Computed values

With r2SCAN meta-GGA, we obtain for K3 Nb1 O9 Ta2 (space group P4/mmm) a mean electron mass of 0.44 m_e.
With PBE+D4, we obtain for wurtzite GaP (space group P63mc) a mean electron mass of 0.18 m_e. Experiment gives GaP (F-43m) an electron mass of 0.25 m_e (n-type, cyclotron mass, B along [100], pulsed-field cyclotron resonance).
With DFT (PBEsol), we obtain for In2SiGeO7 (space group Cm) a mean electron mass of 0.30 m_e.
With DFT (PBE), we obtain for ordered Zr₀.₅Ti₀.₅O₂ (space group Pc) (remark: doubtful) a mean electron mass of 2.01 m_e.
With PBE+D3(BJ), we obtain for AlB3N4 (space group Imm2) (at 1.5 GPa) (remark: doubtful) a mean electron mass of 0.86 m_e.
Calculations on O2 Rb1 Sc1 (space group P6₃/mmc) with r2SCAN meta-GGA yield a mean electron mass of 0.67 m_e.
With DFT (PBEsol), we obtain for In3 N5 Y2 (space group I4/mmm) a mean electron mass of 0.17 m_e.
With BLYP, we obtain for ordered K₀.₅Li₀.₅NbO₃ (space group R3) a mean electron mass of 0.99 m_e.
With r2SCAN meta-GGA, we obtain for PbSrTi2O6 (space group Amm2) a mean electron mass of 0.80 m_e.
With DFT (PBE), we obtain for ordered Ga₀.₅Al₀.₅P (space group P4̄m2) (remark: doubtful) a mean electron mass of 0.48 m_e.
With GLLB-SC, we obtain for gamma-Sn₃N₄ (pressure: 6 GPa) a mean electron mass of 0.14 m_e.
Calculations on B2NP (space group Amm2) (at 1 GPa) with GFN1-xTB (tight binding) yield a mean electron mass of 0.57 m_e.
Calculations on Al3As2Sb (space group P3m1) with DFT (PBEsol) (remark: doubtful) yield a mean electron mass of 0.10 m_e.
With r2SCAN meta-GGA, we obtain for ordered Hf₀.₂₅Zr₀.₂₅Ti₀.₅O₂ (space group Cmm2) (-1% uniaxial strain parallel to [100]) (remark: doubtful) a mean electron mass of 4.07 m_e.
Calculations on In2 N8 Sc5 Y1 (space group R3m) with r2SCAN meta-GGA yield a mean electron mass of 0.49 m_e.
With DFT (PBE), we obtain for Ag1 Cu1 O6 Ta2 (space group R32) a mean electron mass of 0.64 m_e.
Calculations on Cd6 S5 Se1 (space group P3m1) with PW91 yield a mean electron mass of 0.11 m_e.
Calculations on ordered Sn₀.₂₅Ge₀.₇₅Se₀.₅S₀.₅ (space group Pm) (under biaxial strain of +1.5% in the (001) plane) with PW91 (remark: doubtful) yield a mean electron mass of 0.33 m_e.
With PBE+D4, we obtain for ordered Al₀.₁₂₅Ga₀.₈₇₅P₀.₁₂₅As₀.₈₇₅ (space group Cm) a mean electron mass of 0.05 m_e.
With DFT (PBE), we obtain for Pb6 S1 Se4 Te1 (space group P6̄m2) a mean electron mass of 0.25 m_e.
Calculations on ordered MgSn₀.₅Ge₀.₅O₃ (space group R3) with r2SCAN meta-GGA yield a mean electron mass of 0.31 m_e.
Calculations on ordered YIn₀.₅Ga₀.₅O₃ (space group P6̄m2) with DFT (PBEsol) yield a mean electron mass of 0.37 m_e.
With r2SCAN+D3(BJ), we obtain for H2 O3 Si2 (space group R3̄) a mean electron mass of 1.25 m_e.
With DFT-LDA, we obtain for O2 Si1 (space group I4̄) (remark: doubtful) a mean electron mass of 2.03 m_e. In the lab, O2 Si1 (amorphous) shows an electron mass of 0.5 m_e (film, tunnelling effective mass, thermally grown thin oxide, Fowler-Nordheim tunnelling).